Relaxed structures from a DFT study of In on Si's site at the Si core of the Frank partial of vacancy type in SiC (P63mc)

They can include metastable forms and reference structures, such as a clean host or a free molecule. Learned potentials proposed many of the starting structures, and made any amorphous part.

The defect in the dipole's cell (C360InSi359, charge -1), relaxed in r2SCAN:
720
Lattice="15.9459 -19.0004 0.0069 16.0182 19.0004 0.1043 0 0 12.3107" pbc="T T T"
Si 19.472 -8.427 0.046
C 14.188 -6.491 0.046
C 21.253 -8.984 0.05
C 19.471 -6.542 0.065
Si 15.972 -5.93 0.061
Si 21.226 -5.849 0.07
C 16.013 -4.06 0.091
C 21.212 -3.988 0.099
C 10.702 -3.711 0.062
Si 17.776 -3.438 0.094
Si 12.539 -3.337 0.093
C 17.848 -1.566 0.121
C 23.099 -1.4 0.084
Si 16.112 -0.934 0.136
Si 21.281 -0.92 0.142
Si 24.576 1.219 0.104
C 8.986 2.873 0.115
C 14.284 3.416 0.146
C 19.488 3.413 0.119
Si 10.729 3.758 0.145
Si 21.263 3.94 0.111
Si 16.025 4.06 0.131
C 10.688 5.618 0.109
Si 7.122 5.761 0.064
C 21.285 5.814 0.088
C 16.008 5.934 0.109
Si 12.456 6.39 0.11
Si 17.772 6.567 0.101
C 7.132 7.67 0.063
C 12.467 8.269 0.092
C 17.77 8.46 0.085
Si 10.66 8.707 0.084
Si 15.994 9.082 0.086
C 10.664 10.592 0.067
C 26.592 -3.277 0.216
C 12.678 -1.51 0.169
Si 10.97 -0.865 0.223
C 16.1 0.932 0.159
C 21.214 0.905 0.181
Si 19.5 1.542 0.151
Si 14.371 1.555 0.185
C 11.032 0.923 0.28
Si 9.214 1.03 0.39
Si 6.358 0.23 1.224
C 7.997 -3.324 1.407
Si 4.465 -2.309 1.425
C 4.501 -0.357 1.352
Si 0.809 0.325 1.446
C 16.801 -16.75 1.484
C 18.628 -14.196 1.525
C 13.248 -14.039 1.516
Si 15.043 -13.488 1.522
Si 20.414 -13.51 1.549
C 15.048 -11.57 1.546
C 9.737 -11.111 1.526
Si 13.29 -10.827 1.541
C 7.947 -8.401 1.505
Si 11.512 -8.155 1.54
C 6.167 -5.684 1.48
Si 7.97 -5.232 1.465
C 2.641 -2.904 1.455
C 6.354 2.291 1.481
Si 2.676 2.881 1.477
C 20.407 -11.58 1.574
Si 18.612 -10.991 1.562
C 18.598 -9.092 1.579
C 13.265 -8.934 1.555
C 23.928 -8.725 1.6
Si 16.827 -8.456 1.575
Si 22.12 -8.289 1.593
C 16.834 -6.568 1.598
C 22.115 -6.423 1.604
C 11.513 -6.271 1.555
Si 18.599 -5.935 1.606
Si 13.332 -5.835 1.587
Si 23.863 -5.679 1.601
C 18.618 -4.066 1.633
C 13.385 -3.985 1.628
C 23.833 -3.859 1.601
Si 15.167 -3.418 1.635
Si 20.365 -3.407 1.638
Si 9.813 -3.012 1.604
Si 25.5 -2.941 1.648
C 29.166 -2.925 1.614
Si 24.206 -1.075 1.605
C 30.928 -0.303 1.575
C 25.363 0.421 1.582
Si 27.25 0.515 1.585
C 27.395 2.516 1.6
Si 29.208 3.024 1.601
Si 8.038 3.319 1.628
C 22.111 3.328 1.649
Si 23.895 3.77 1.609
C 8.033 5.231 1.615
C 23.946 5.623 1.609
C 18.643 5.924 1.64
Si 25.765 5.987 1.619
Si 9.779 6.114 1.641
Si 15.125 6.542 1.646
Si 20.424 6.483 1.628
C 9.8 7.999 1.625
Si 7.986 8.395 1.603
C 15.124 8.428 1.628
C 20.424 8.372 1.617
Si 23.999 8.705 1.615
Si 13.331 8.955 1.628
Si 18.662 9.067 1.62
C 13.322 10.854 1.611
C 18.648 10.968 1.607
Si 11.513 11.324 1.606
Si 22.205 11.403 1.604
Si 16.865 11.632 1.607
C 11.503 13.238 1.601
C 16.851 13.554 1.592
Si 13.233 14.103 1.6
Si 18.647 14.17 1.583
Si 15.006 16.757 1.587
C 15.258 -1.554 1.674
C 20.445 -1.552 1.671
Si 13.534 -0.913 1.706
Si 18.697 -0.937 1.667
C 13.551 0.93 1.735
C 18.662 0.925 1.69
Si 22.212 1.466 1.71
Si 16.936 1.563 1.694
C 11.672 3.329 1.695
C 16.888 3.44 1.67
Si 13.403 3.998 1.681
Si 18.641 4.048 1.659
C 13.369 5.85 1.652
C 9.941 -1.178 1.791
Si 11.815 1.514 1.793
C 8.757 -0.067 2.04
C 7.282 -0.562 2.61
Si 7.182 -2.515 2.902
Si 3.577 0.307 2.927
C 14.063 -16.693 3.031
Si 15.889 -16.098 3.03
Si 8.847 -7.861 3.044
C 8.83 -5.959 3.022
Si 5.317 -4.955 3.012
C 5.352 -3.008 2.973
C 1.738 -0.324 2.972
C 3.598 2.24 3.007
Si 5.411 2.914 3.029
C 15.926 -14.171 3.057
Si 17.722 -13.553 3.068
Si 12.393 -13.302 3.058
C 17.723 -11.634 3.095
C 12.391 -11.387 3.076
Si 15.947 -10.969 3.09
Si 21.269 -10.874 3.121
Si 10.641 -10.58 3.067
C 15.935 -9.074 3.108
C 21.254 -8.987 3.127
C 10.601 -8.686 3.074
Si 14.176 -8.369 3.101
Si 19.473 -8.429 3.124
Si 24.801 -8.018 3.142
C 14.187 -6.491 3.124
C 19.475 -6.543 3.142
C 24.8 -6.147 3.141
Si 15.972 -5.93 3.139
Si 21.231 -5.858 3.146
Si 10.656 -5.577 3.094
Si 26.526 -5.241 3.148
C 10.701 -3.711 3.139
Si 22.978 -3.305 3.147
Si 28.184 -2.328 3.137
C 23.134 -1.416 3.147
C 28.119 -0.274 3.12
Si 29.993 0.352 3.118
Si 24.498 1.245 3.05
C 24.725 3.085 3.138
Si 26.561 3.314 3.143
C 5.391 4.879 3.081
Si 7.123 5.76 3.142
C 7.132 7.669 3.141
C 10.666 10.58 3.146
C 21.308 10.833 3.144
C 15.981 10.981 3.149
Si 14.181 11.559 3.148
Si 19.544 11.578 3.143
C 14.161 13.496 3.137
C 19.535 13.5 3.125
Si 15.943 14.188 3.131
C 15.934 16.116 3.121
Si 17.747 16.749 3.101
C 16.011 -4.061 3.17
C 21.238 -3.996 3.163
Si 17.772 -3.438 3.173
Si 12.537 -3.337 3.17
C 26.497 -3.316 3.171
C 17.843 -1.566 3.201
C 12.676 -1.51 3.246
Si 16.109 -0.933 3.214
Si 21.335 -0.907 3.195
C 16.101 0.932 3.235
C 21.257 0.915 3.242
Si 19.528 1.541 3.223
C 8.986 2.873 3.192
C 14.285 3.416 3.223
C 19.492 3.415 3.197
Si 10.729 3.757 3.222
Si 21.261 3.957 3.186
Si 16.027 4.059 3.208
C 26.616 5.242 3.156
C 10.688 5.617 3.187
C 21.284 5.827 3.169
C 16.01 5.933 3.186
Si 23.083 6.307 3.152
Si 12.458 6.387 3.187
Si 17.774 6.566 3.177
C 23.083 8.186 3.153
C 12.47 8.265 3.17
C 17.772 8.459 3.162
Si 10.662 8.7 3.162
Si 21.327 8.939 3.154
Si 15.996 9.079 3.164
Si 10.969 -0.865 3.3
Si 14.372 1.555 3.262
C 11.031 0.923 3.357
Si 9.213 1.03 3.467
Si 6.358 0.23 4.302
C 4.502 -0.357 4.43
Si 7.97 -5.232 4.543
C 7.997 -3.324 4.486
C 2.647 -2.905 4.533
Si 4.467 -2.309 4.503
Si 0.808 0.323 4.524
C 16.799 -16.752 4.562
C 18.628 -14.196 4.603
C 13.246 -14.04 4.593
Si 15.041 -13.489 4.6
Si 20.414 -13.511 4.627
C 15.048 -11.571 4.624
C 9.737 -11.109 4.603
Si 18.612 -10.992 4.64
Si 13.29 -10.827 4.619
C 13.265 -8.934 4.634
C 7.947 -8.4 4.584
Si 11.512 -8.154 4.619
C 11.513 -6.271 4.634
C 6.167 -5.684 4.558
C 25.309 0.445 4.595
Si 27.217 0.519 4.642
C 6.354 2.291 4.559
Si 2.676 2.881 4.555
C 20.407 -11.58 4.652
C 18.598 -9.093 4.657
C 23.928 -8.731 4.681
Si 16.828 -8.456 4.653
Si 22.12 -8.294 4.672
C 16.836 -6.567 4.675
C 22.115 -6.429 4.683
Si 18.602 -5.934 4.683
Si 13.331 -5.835 4.665
Si 23.864 -5.694 4.683
C 18.629 -4.063 4.704
C 13.382 -3.985 4.705
C 23.832 -3.879 4.686
Si 15.163 -3.418 4.712
Si 20.381 -3.402 4.703
Si 9.812 -3.012 4.682
Si 25.487 -2.957 4.683
C 29.134 -2.934 4.671
C 15.252 -1.554 4.75
C 20.465 -1.545 4.724
Si 24.213 -1.084 4.667
Si 18.709 -0.936 4.734
C 30.924 -0.307 4.652
C 27.387 2.515 4.675
Si 29.203 3.022 4.677
Si 8.038 3.318 4.706
C 22.102 3.341 4.73
C 16.889 3.44 4.747
Si 23.891 3.778 4.681
Si 18.641 4.048 4.734
C 8.033 5.23 4.693
C 23.942 5.631 4.687
C 13.37 5.85 4.73
C 18.643 5.925 4.718
Si 25.763 5.99 4.695
Si 9.779 6.112 4.719
Si 15.126 6.541 4.723
Si 20.423 6.489 4.707
C 9.801 7.996 4.704
Si 7.986 8.392 4.683
C 15.126 8.427 4.706
C 20.424 8.376 4.696
Si 23.999 8.707 4.694
Si 13.332 8.951 4.705
Si 18.662 9.069 4.698
C 13.324 10.849 4.689
C 18.649 10.969 4.685
Si 11.515 11.314 4.684
Si 22.205 11.403 4.682
Si 16.866 11.631 4.685
C 11.504 13.226 4.677
C 16.854 13.552 4.67
Si 13.23 14.093 4.673
Si 18.649 14.169 4.661
Si 14.995 16.754 4.655
Si 13.531 -0.912 4.782
C 13.547 0.93 4.81
C 18.671 0.927 4.759
Si 22.184 1.482 4.815
Si 16.941 1.562 4.766
C 11.672 3.33 4.772
Si 13.403 3.998 4.758
C 9.942 -1.178 4.869
Si 11.813 1.514 4.87
C 8.758 -0.067 5.118
C 7.282 -0.562 5.688
Si 7.182 -2.515 5.98
C 1.738 -0.325 6.049
Si 3.577 0.306 6.004
C 14.06 -16.694 6.106
Si 15.887 -16.098 6.107
C 15.925 -14.172 6.135
Si 17.721 -13.553 6.145
Si 12.39 -13.305 6.135
Si 10.64 -10.581 6.145
Si 8.847 -7.862 6.123
C 8.83 -5.96 6.1
Si 5.317 -4.955 6.09
C 5.352 -3.008 6.052
Si 24.478 1.249 6.075
C 3.598 2.24 6.085
Si 5.411 2.914 6.107
C 17.723 -11.634 6.173
C 12.389 -11.39 6.154
Si 15.946 -10.97 6.168
Si 21.269 -10.874 6.2
C 15.934 -9.075 6.185
C 21.254 -8.987 6.207
C 10.601 -8.687 6.153
Si 14.176 -8.369 6.179
Si 19.473 -8.429 6.201
Si 24.801 -8.018 6.224
C 14.187 -6.491 6.201
C 19.474 -6.543 6.219
C 24.8 -6.147 6.225
Si 15.972 -5.931 6.215
Si 21.231 -5.858 6.223
Si 10.656 -5.577 6.172
Si 26.526 -5.243 6.218
C 16.01 -4.061 6.243
C 21.237 -3.996 6.235
C 10.701 -3.711 6.218
Si 17.771 -3.438 6.242
Si 12.537 -3.337 6.248
Si 22.977 -3.305 6.225
C 26.496 -3.318 6.192
Si 28.179 -2.329 6.202
C 23.129 -1.412 6.214
C 28.099 -0.274 6.184
Si 29.985 0.352 6.19
C 24.713 3.081 6.212
Si 26.555 3.309 6.217
C 5.391 4.879 6.159
C 26.612 5.237 6.232
Si 7.123 5.76 6.22
C 21.281 5.832 6.25
Si 23.082 6.306 6.232
C 7.132 7.668 6.22
C 23.083 8.185 6.233
C 12.47 8.265 6.248
C 17.772 8.459 6.24
Si 10.662 8.7 6.241
Si 21.327 8.939 6.234
Si 15.996 9.079 6.241
C 10.666 10.58 6.225
C 21.308 10.833 6.223
C 15.981 10.981 6.227
Si 14.181 11.559 6.225
Si 19.544 11.578 6.221
C 14.161 13.496 6.212
C 19.535 13.5 6.204
Si 15.942 14.188 6.206
C 15.933 16.116 6.188
Si 17.747 16.749 6.173
C 17.84 -1.566 6.265
C 12.676 -1.51 6.325
Si 16.107 -0.933 6.285
Si 21.329 -0.91 6.259
C 16.096 0.932 6.304
C 21.235 0.913 6.328
Si 19.511 1.544 6.302
Si 14.368 1.555 6.335
C 8.986 2.873 6.27
C 14.284 3.416 6.3
C 19.486 3.417 6.276
Si 10.729 3.758 6.3
Si 21.253 3.965 6.264
Si 16.026 4.059 6.284
C 10.689 5.617 6.266
C 16.009 5.933 6.264
Si 12.458 6.387 6.266
Si 17.774 6.567 6.255
Si 10.969 -0.865 6.378
C 11.031 0.923 6.435
Si 9.214 1.03 6.545
Si 6.358 0.23 7.38
C 4.501 -0.358 7.508
C 16.799 -16.751 7.639
C 6.167 -5.684 7.636
Si 7.97 -5.232 7.621
C 7.997 -3.324 7.564
C 2.641 -2.905 7.611
Si 4.465 -2.309 7.58
Si 0.807 0.325 7.599
C 25.297 0.439 7.642
C 6.354 2.291 7.636
Si 2.675 2.881 7.632
C 18.628 -14.196 7.68
C 13.244 -14.043 7.67
Si 15.04 -13.49 7.678
Si 20.414 -13.51 7.705
C 15.047 -11.572 7.702
C 20.407 -11.58 7.73
C 9.735 -11.115 7.681
Si 18.612 -10.991 7.718
Si 13.289 -10.829 7.697
C 18.598 -9.093 7.734
C 13.265 -8.936 7.712
Si 16.827 -8.457 7.73
C 7.947 -8.402 7.662
Si 11.512 -8.155 7.697
C 11.513 -6.271 7.712
Si 13.331 -5.835 7.742
Si 25.5 -2.945 7.717
C 29.163 -2.924 7.725
Si 24.198 -1.086 7.736
C 30.923 -0.304 7.724
Si 27.215 0.516 7.713
C 27.384 2.509 7.75
C 16.851 13.554 7.748
Si 13.232 14.102 7.746
Si 18.647 14.169 7.739
Si 15.004 16.757 7.721
C 23.928 -8.725 7.762
Si 22.12 -8.289 7.751
C 16.833 -6.569 7.751
C 22.114 -6.423 7.762
Si 18.598 -5.936 7.759
Si 23.862 -5.679 7.765
C 18.616 -4.066 7.775
C 13.385 -3.985 7.783
C 23.831 -3.859 7.77
Si 15.167 -3.418 7.789
Si 20.362 -3.409 7.768
Si 9.813 -3.012 7.76
C 15.257 -1.553 7.827
C 20.436 -1.554 7.775
Si 18.689 -0.936 7.801
C 18.641 0.926 7.826
Si 16.922 1.564 7.838
Si 29.202 3.019 7.753
Si 8.038 3.318 7.784
C 22.095 3.338 7.806
C 16.883 3.441 7.825
Si 23.885 3.763 7.759
Si 13.403 3.998 7.837
Si 18.636 4.051 7.812
C 8.033 5.231 7.771
C 23.941 5.618 7.769
C 13.37 5.85 7.808
C 18.641 5.927 7.797
Si 25.761 5.983 7.773
Si 9.779 6.114 7.797
Si 15.125 6.542 7.801
Si 20.422 6.486 7.789
C 9.8 7.999 7.782
Si 7.986 8.395 7.763
C 15.124 8.428 7.784
C 20.423 8.374 7.776
Si 23.998 8.704 7.773
Si 13.331 8.955 7.783
Si 18.661 9.068 7.777
C 13.322 10.853 7.767
C 18.648 10.969 7.763
Si 11.513 11.324 7.763
Si 22.205 11.402 7.76
Si 16.864 11.632 7.763
C 11.503 13.237 7.752
C 9.942 -1.178 7.947
Si 13.534 -0.912 7.86
C 13.55 0.931 7.888
Si 11.815 1.514 7.948
Si 22.146 1.48 7.888
C 11.672 3.33 7.85
C 8.758 -0.067 8.196
C 7.282 -0.562 8.766
C 26.591 -3.281 9.145
C 5.351 -3.008 9.129
Si 7.181 -2.515 9.058
C 1.736 -0.324 9.126
Si 3.576 0.306 9.082
Si 24.495 1.227 9.122
C 14.062 -16.692 9.183
Si 15.888 -16.097 9.184
C 15.925 -14.172 9.212
Si 17.721 -13.553 9.223
Si 12.388 -13.31 9.213
C 12.387 -11.394 9.232
Si 15.946 -10.97 9.245
Si 10.638 -10.584 9.223
C 10.6 -8.689 9.23
Si 8.848 -7.862 9.2
C 8.831 -5.96 9.178
Si 10.657 -5.577 9.25
Si 5.317 -4.955 9.168
C 3.597 2.24 9.162
Si 5.411 2.914 9.184
C 5.391 4.879 9.236
C 17.722 -11.634 9.25
Si 21.269 -10.872 9.277
C 15.934 -9.075 9.263
C 21.253 -8.984 9.284
Si 14.176 -8.37 9.256
Si 19.472 -8.427 9.279
Si 24.8 -8 9.303
C 14.187 -6.491 9.279
C 19.471 -6.541 9.296
C 24.801 -6.124 9.305
Si 15.972 -5.93 9.293
Si 21.226 -5.849 9.3
Si 26.526 -5.199 9.293
C 16.012 -4.06 9.323
C 21.211 -3.986 9.299
C 10.702 -3.711 9.295
Si 17.775 -3.438 9.323
Si 12.539 -3.336 9.326
Si 22.948 -3.284 9.308
Si 28.208 -2.321 9.25
C 17.846 -1.565 9.348
C 23.094 -1.394 9.285
Si 21.269 -0.922 9.305
C 28.106 -0.27 9.258
Si 29.988 0.355 9.266
C 8.986 2.873 9.348
C 24.716 3.05 9.297
Si 26.56 3.297 9.296
Si 21.254 3.95 9.343
C 26.609 5.226 9.31
C 10.689 5.618 9.343
Si 7.122 5.761 9.298
C 21.282 5.819 9.333
C 16.008 5.934 9.343
Si 23.082 6.297 9.312
Si 12.457 6.389 9.343
Si 17.772 6.567 9.334
C 7.132 7.67 9.298
C 23.082 8.179 9.311
C 12.468 8.269 9.326
C 17.77 8.46 9.318
Si 10.66 8.707 9.319
Si 21.327 8.938 9.312
Si 15.994 9.082 9.319
C 10.664 10.591 9.303
C 21.308 10.832 9.301
C 15.978 10.984 9.305
Si 14.178 11.565 9.303
Si 19.544 11.578 9.299
C 14.157 13.504 9.29
C 19.535 13.5 9.281
Si 15.938 14.191 9.285
C 15.923 16.119 9.269
Si 17.741 16.75 9.253
C 12.678 -1.51 9.403
Si 16.11 -0.933 9.366
C 16.097 0.932 9.387
C 21.167 0.905 9.365
Si 19.47 1.547 9.364
Si 14.369 1.555 9.416
C 14.283 3.416 9.379
C 19.48 3.417 9.354
Si 10.729 3.758 9.378
Si 16.024 4.06 9.363
Si 10.97 -0.865 9.456
C 11.033 0.923 9.513
Si 9.215 1.03 9.623
Si 6.358 0.23 10.457
C 7.997 -3.324 10.641
C 4.501 -0.357 10.585
C 16.799 -16.751 10.716
C 13.243 -14.045 10.748
C 7.947 -8.402 10.739
C 6.167 -5.684 10.713
Si 7.97 -5.232 10.698
C 2.64 -2.904 10.688
Si 4.464 -2.309 10.658
Si 0.806 0.324 10.677
C 6.354 2.291 10.714
Si 2.675 2.881 10.71
C 18.628 -14.196 10.757
Si 15.04 -13.491 10.755
Si 20.414 -13.51 10.782
C 15.047 -11.572 10.779
C 20.407 -11.58 10.807
C 9.732 -11.119 10.759
Si 18.612 -10.991 10.795
Si 13.289 -10.829 10.774
C 18.598 -9.092 10.812
C 13.265 -8.936 10.788
C 23.926 -8.721 10.836
Si 16.828 -8.456 10.808
Si 22.118 -8.283 10.827
Si 11.513 -8.155 10.774
C 16.834 -6.568 10.83
C 22.11 -6.418 10.839
C 11.514 -6.271 10.789
Si 18.599 -5.934 10.838
Si 13.332 -5.834 10.82
Si 23.854 -5.646 10.838
C 23.707 -3.845 10.841
Si 9.813 -3.012 10.837
C 29.129 -2.921 10.825
In 25.498 -2.605 10.835
Si 23.628 -0.455 10.839
C 30.922 -0.303 10.803
C 25.33 0.353 10.774
Si 27.232 0.503 10.806
C 27.386 2.499 10.83
Si 29.205 3.016 10.832
Si 23.895 3.74 10.841
C 8.033 5.231 10.848
C 23.938 5.6 10.846
Si 7.985 8.399 10.838
Si 23.997 8.703 10.85
C 13.317 10.862 10.844
C 18.647 10.969 10.84
Si 11.508 11.34 10.84
Si 22.205 11.402 10.838
Si 16.864 11.633 10.84
C 11.494 13.266 10.832
C 16.85 13.555 10.825
Si 13.226 14.111 10.828
Si 18.646 14.17 10.817
Si 14.989 16.758 10.809
C 18.622 -4.064 10.859
C 13.386 -3.984 10.861
Si 15.168 -3.418 10.867
Si 20.371 -3.405 10.859
C 15.259 -1.553 10.907
C 20.455 -1.545 10.88
Si 13.535 -0.912 10.939
Si 18.698 -0.936 10.891
C 18.653 0.926 10.917
Si 22.059 1.413 10.917
Si 16.928 1.562 10.925
Si 8.038 3.319 10.862
C 11.672 3.33 10.928
C 22.116 3.279 10.878
C 16.884 3.44 10.904
Si 13.403 3.999 10.915
Si 18.636 4.05 10.893
C 13.369 5.851 10.886
C 18.64 5.926 10.875
Si 25.759 5.976 10.852
Si 9.778 6.115 10.874
Si 15.124 6.544 10.879
Si 20.421 6.485 10.866
C 9.799 8.001 10.859
C 15.121 8.431 10.862
C 20.422 8.373 10.853
Si 13.327 8.96 10.861
Si 18.66 9.068 10.854
C 9.942 -1.178 11.024
C 13.551 0.93 10.968
Si 11.815 1.514 11.026
C 8.758 -0.067 11.274
C 7.282 -0.562 11.843
Si 7.181 -2.515 12.135
Si 5.317 -4.955 12.245
C 5.351 -3.008 12.206
C 1.736 -0.324 12.204
Si 3.576 0.307 12.159
C 3.597 2.24 12.239
C 14.065 -16.691 12.263
Si 15.89 -16.097 12.262
C 15.926 -14.171 12.289
Si 17.722 -13.552 12.3
Si 12.392 -13.306 12.292
C 17.723 -11.633 12.328
C 12.389 -11.391 12.309
Si 15.946 -10.97 12.322
Si 10.64 -10.583 12.299
C 15.935 -9.075 12.34
C 10.601 -8.688 12.306
Si 14.176 -8.369 12.334
Si 8.848 -7.862 12.277
C 8.831 -5.959 12.254
Si 10.657 -5.577 12.327
Si 29.995 0.355 12.35
Si 5.411 2.914 12.262
C 5.391 4.88 12.313
C 15.923 16.119 12.349
Si 17.742 16.75 12.331
Si 21.269 -10.872 12.354
Si 24.8 -8 12.373
C 24.801 -6.123 12.371
Si 26.526 -5.197 12.384
Si 22.949 -3.287 12.375
Si 28.212 -2.32 12.399
C 28.121 -0.269 12.354
C 24.73 3.059 12.365
Si 26.57 3.305 12.374
C 26.614 5.233 12.389
Si 23.083 6.298 12.385
C 23.082 8.18 12.387
Si 21.327 8.938 12.388
C 21.308 10.833 12.378
C 15.978 10.984 12.382
Si 14.179 11.566 12.38
Si 19.544 11.578 12.376
C 14.157 13.504 12.368
C 19.535 13.5 12.358
Si 15.939 14.191 12.363
